[HSE06] ScRhCoIn(110) surface in F-43m, 6.6 Å film: theoretical band gap = 0.00 eV
[HSE06] ScInSe2(11-20) surface in R-3m, 5.8 Å film: theoretical band gap = 1.09 eV
[HISS] Sc5S2 in C2/c, (100) surface, 14.5 Å film: theoretical band gap = 0.00 eV
[HSE06] Ta3Mo(100) surface in I4/mmm, 9.2 Å film: theoretical band gap = 0.00 eV